* elementary step Ir(CH2CCH2)(CO)3* + * → Ir(CO)3* + CH2CCH2* on Ir(211): rev-vdW-DF2 Ir-C separation at the saddle point for the dissociating bond 2.72 Å, magnitude of the TS imaginary frequency with the slab atoms held fixed 181 1/cm, net Bader charge of the adsorbate at the transition state -0.39 e, zero-point energy contribution to the forward activation barrier -0.03 eV